Calculated properties

| formula | space group | case | functional | remark | average DOS within approximately ±0.4 eV of the Fermi level [states/eV per atom] |
|---|---|---|---|---|---|
| 6R-TaS2 | R3m | I substituting for S (site 1 of 4), 6.25% I | rVV10 | doubtful: the cells may differ in a second way, such as a distortion that only some of them made, so their differences needn't come from the stated change | 0.589 |
| LaYBiTe | R3m, rhombohedral | - | DFT-r2SCAN | - | 0.465 |
| Sc₂Se | P6₃/mmc, hexagonal | S_Se, sublattice concentration 1/8 | r2SCAN+SOC | - | 1.263 |
| Ta₂TiSi₂C₅ | P3m1, trigonal | N_C (next to 4 Si), sublattice concentration 1/15 | rev-vdW-DF2 | - | 0.386 |